DFT results

| Crystal | Symmetry | Theory | Result |
|---|---|---|---|
| CuAsS | R-3m, No. 166 | r2SCAN+rVV10 | electric field gradient Vzz at Cu 1.79 ×10²¹ V/m²; quadrupole asymmetry parameter for copper 0.03; unsigned quadrupole coupling constant (QCC) of Cu 9.55 MHz; max. NQR freq. (Cu) 4.77 MHz; electric field gradient Vzz at As -3.87 ×10²¹ V/m²; quadrupole asymmetry parameter for arsenic 0.02 |
| CuInS2 | R3m, No. 160 | DFT (r2SCAN) | average Cu Bader charge 0.52 e; average In Bader charge 1.36 e; average S Bader charge -0.94 e |
| Fe2InI8 | Cm, No. 8 | r2SCAN+U+rVV10 | iodine 5p band centre (filled states only, valence band top at zero) -1.82 eV |
| Pb3RuO7 | Cmmm, No. 65 | DFT (r2SCAN) | per-atom electron population of the occupied O(2p) states 4.8; centroid of the occupied O 2p PDOS (EF = 0) -3.98 eV |
| Ru2AlP | Cmcm, No. 63 | hybrid DFT (HSE06) | calculated electronic band gap 0.00 eV |
| Nb4Ru4Ir5 | I4/m, No. 87 | DFT (r2SCAN) | nearest-neighbour Ru–Ru distance 2.62 Å; first-neighbor distance r(Nb–Ir) 2.68 Å |
| C6H12N6O9Pb | P-1, No. 2 | r2SCAN+rVV10 | avg. Bader vol. (Pb) 21.1 Å3; avg. Bader vol. (C) 6.3 Å3; avg. Bader vol. (O) 15.4 Å3; avg. Bader vol. (N) 11.9 Å3; avg. Bader vol. (H) 4.4 Å3 |
| Mg4Zn3Sn | P4/mmm | DFT (r2SCAN) | reflectivity for light of wavelength 450 nm 79 %; reflectivity for light of wavelength 550 nm 75 %; reflectivity for light of wavelength 633 nm 77 %; reflectivity for light of wavelength 650 nm 78 % |
| RbTl2WF6 | C2/m | r2SCAN+U | per-atom electron population of the occupied Rb(4p) states 6.0; rubidium 4p band centre (filled states only, valence band top at zero) -10.48 eV; per-atom electron population of the occupied Tl(6s) states 1.9; thallium 6s band centre (filled states only, valence band top at zero) -4.46 eV; per-atom electron population of the occupied Tl(6p) states 0.4; thallium 6p band centre (filled states only, valence band top at zero) -5.13 eV |
| Sr4Mg3 | P6/mmm, No. 191 | DFT (r2SCAN) | average Sr Bader charge 0.67 e; average Mg Bader charge -0.89 e |
| Ba2AgZn3 | Cm, No. 8 | DFT (r2SCAN) | real part of the dielectric function at 633 nm -2.7; imaginary part of the dielectric function at 633 nm 18 |
| Ti2AuO | Cmcm, No. 63 | DFT (r2SCAN) | logarithmic volume derivative of the magnetic moment 5.88; bulk modulus (K) 175 GPa |
| Lu6NpO12 | R-3, No. 148 | hybrid DFT (HSE06) | calculated electronic band gap 3.74 eV |
| Tl4TeO5 | P-1, No. 2 | DFT (r2SCAN) | average Tl Bader charge 0.70 e; average Te Bader charge 3.31 e; average O Bader charge -1.22 e |
| RbCd(CO3)F | P-6m2, No. 187 | DFT (r2SCAN) | B0 67 GPa |
| Ni5Sn7 | I4mm, No. 107 | DFT (r2SCAN) | per-atom electron population of the occupied Ni(3d) states 9.0; centroid of the occupied Ni 3d PDOS (EF = 0) -2.29 eV; per-atom electron population of the occupied Sn(5s) states 1.5; centroid of the occupied Sn 5s PDOS (EF = 0) -7.87 eV; per-atom electron population of the occupied Sn(5p) states 2.7; centroid of the occupied Sn 5p PDOS (EF = 0) -4.12 eV |